First-principles data

Na3La3S3Te2Se (Cm) was studied in HSE06 hybrid DFT, where its cell volume per atom equals 29 Å3/atom.
rhombohedral ordered Zr0.25Ti0.75S2 (R-3m, rhombohedral) (at p = 1.5 GPa) was studied in HISS, where its calculated lowest direct bandgap equals 0.675 eV.
Within MN15-L, tetragonal ordered Mg0.5Cd0.5SnP2 (I-4, tetragonal) is found to have an electron effective mass of 0.19 m₀.
Within HSE06 hybrid DFT, orthorhombic ordered Zn0.25Cd0.25Hg0.5Se0.25Te0.75 (Pmm2, orthorhombic) is found to have a cell parameter a of 4.486 Å, a b of 9.048 Å, a cell length c of 6.313 Å, a crystal density of 6.744 g/cm³ and an average nearest-neighbor distance of 2.686 Å.
Within HSE06 hybrid DFT, Ga3Al2P2Sb3 (R3m) is found to have a cell volume per atom of 25 Å3/atom.
trigonal ordered Sn0.5Ge1.5C (P3m1, trigonal) (under biaxial strain of -0.8% in the (0001) plane) was studied in PET-OMAD-S (machine-learned potential) (remark: without LO-TO splitting), where its maximum zone-center phonon frequency (no LO-TO splitting) equals 661 cm^-1.
Within BEEF-vdW, tetragonal CaLaYZn (I4/mmm, tetragonal) is found to have a near-Fermi-level density of states (DOS, window half-width ≈ 0.2 eV) of 1.287 states/eV per atom.
tetragonal IrNi2InB (P4/mmm, tetragonal) was studied in DFT (PBEsol), where its cell volume per atom equals 12 Å3/atom.